Computed values

compound  symmetry  case  method  remark  result
gas-phase insertion pathway from WCl5 + SiH2 to W(SiH2Cl)Cl4  -  -  PW6B95-D3(BJ)//ωB97X-D3(BJ)  the same calculation in ωB97M-V missed its lab check on transition metals' reaction enthalpies; strong spin-orbit coupling is left out; the bond is only partly broken in the product  ΔH_r(T = 298 K) -259.4 kJ/mol
gaseous AlCl3(py)⁺  -  doublet, cation of: trichloro(pyridine)aluminium  ωB97X-D3(BJ)  -  Hirshfeld charge q(Al) 0.49 e; lowest Hirshfeld partial charge on any Cl atom -0.14 e; maximum Hirshfeld atomic charge q_max(Cl) 0.06 e; Hirshfeld charge on the pyridine ligand 0.51 e; Hirshfeld spin population on the Al atom 0.01; minimum stockholder (Hirshfeld) spin population at an individual Cl atom 0.00
amorphous InGaZnO4 generated with a cooling rate of 270 K/ps  -  In atom (bonded to 5 O at 2.03 to 2.27 Å), defect-free, quenched sample 6  DFT-r2SCAN  such values missed their lab check, which had only other elements; a learned potential made the glass  QCC C_Q for In-115 -238 MHz; electric field gradient asymmetry parameter 0.29
hydrolysis of the Si–N bond in the silicon nitride cluster model SiF3-NH2 by water in aqueous solution  -  3 further explicit waters, in pure water, associative path  LC-ωPBE-D3(BJ)/SMD//B3LYP-D4  this method missed its lab check  Gibbs free energy of association of the separated reactants into the reactant complex at 25 °C 22.1 kJ/mol; G_rel of the 1st intermediate (adduct, T = 25 °C, referenced to separated reactants) 6.6 kJ/mol; free energy of intermediate 2 (an adduct) with respect to the isolated reactants at 25 °C 13.1 kJ/mol; ΔG(separated reactants → adduct IM3) at 25 °C -48.4 kJ/mol; free energy of the Si–N bond-breaking transition state TS4 relative to the isolated reactants at 25 °C -4.8 kJ/mol; G(product complex) − G(separated reactants) at 25 °C -82.7 kJ/mol
TiB2  P6/mmm, No. 191  migration of the oxygen interstitial, at the highest saddle for diffusion within the (001) plane, O next to 2 B  DFT-r2SCAN  rough, from a coarse k-mesh  defect relaxation volume 10.5 Å^3
an O vacancy near the interface of amorphous Al2O3 on amorphous In3GaZn2O8  -  5.2 Å into the amorphous Al2O3 from interface 1, total charge +2, reaction: H in the O vacancy + H on a nearby anion → the vacancy + H2  DFT-HSE06  one path at one site in one model; an end point may not be fully relaxed; may include a change elsewhere in the stack; the path dips below its start; not checked against measurements  forward activation energy 2.11 eV; total-energy change from initial to final state 1.01 eV
a-SiO2/a-InGaZnO4 stack  -  Si atom (bonded to 4 O at 1.60 to 1.67 Å; 4.2 Å from the defect's centre; 1.1 Å into the amorphous SiO2 from the interface) at an O vacancy with added N (charge +4; spin moment 1 μB; 0.4 Å into the amorphous SiO2 from the interface) in a stack  HSE06 ΔSCF  atoms' shifts narrowly missed their lab check; one small model of the interface; the mean of any spin-split line; includes a wider rearrangement of the stack; atoms move off their sites; the passivant doesn't stay bonded at the defect; the frozen core made Si's shifts 12% too large in test molecules  XPS binding-energy shift of Si 2p from the same atom's defect-free value 1.80 eV
monoclinic HfO2  P21/c, No. 14  complex of the oxygen self-interstitial and a substitutional titanium impurity at the hafnium site (O_i–Ti_Hf), in its lowest form at each charge  DFT-r2SCAN  not checked against measurements  minimum principal component of the elastic dipole tensor for q = 0 (positive = expansive) -7.6 eV; P_2 (q = 0), elastic dipole tensor eigenvalue with P_1 ≤ P_2 ≤ P_3 (positive for expansion) -3.4 eV; P_1 in the 0 charge state (elastic dipole principal values ordered P_1 ≥ P_2 ≥ P_3, positive for dilatation of the crystal) -0.6 eV